First-principles data

formula	space group	theory	result
TlScGeBr6	P312	r2SCAN+rVV10	hole mass (in the ab plane) 1.9 m_e; hole mass (along c) 2.2 m_e
ZnGaON	Pmc2<sub>1</sub>, orthorhombic	r²SCAN	hole mass (along a) 0.39 m_e; hole mass (along c) 2.8 m_e; hole mass (along b) 26 m_e
CaSc2TiO6	R3	r²SCAN	hole mass (in the ab plane) 2.5 m_e; hole mass (along c) 4.5 m_e
Na<sub>4</sub>Sm<sub>3</sub>TmS<sub>8</sub>	R-3m, rhombohedral	r²SCAN	hole mass (in the ab plane) 1.1 m_e; hole mass (along c) 1.5 m_e